[PBEsol ΔSCF on r2SCAN+rVV10 geometries] Ru(0001) surface with a 1/4 ML p(2×2) oxygen adlayer in hcp hollow sites, Ni atom (bonded to 4 C, and to 3 Ru of the surface) of intact adsorbed NiCp2, coverage 0.99 per nm² (remark: its lab check passed, but had no case like this; partly dissociated, with a bond stretched by over 18%; its calibration, in a metal, may not carry over; less sure for a transition metal in a compound): Ni 2p3/2 core-level binding energy (CLBE, Fermi-level reference, aligned to one measured peak) = 851.82 eV
[r2SCAN ΔSCF on r2SCAN+rVV10 geometries] clean Ni(111), surface Ni atom (bonded to H and 9 Ni, and to S of the adsorbate; 0.1 Å above the adsorbate-free surface's top heavy atom) beside reacted EtSH (split into C2H5S (on Ni) and H (on Ni)), coverage 1.20 per nm² (remark: its lab check passed, but had no case like this; its calibration, in a metal, may not carry over; other products may be lower; about the mean of a spin-split line): Ni 2p3/2 core-level binding energy (CLBE, Fermi-level reference, aligned to one measured peak) = 852.39 eV